Calculated properties

MgAlIO6 in P42nm by r²SCAN => average volume per atom 10.1 Å^3/atom
L12 Pd3Fe, (2 2 1) face by r²SCAN => WF 4.65 eV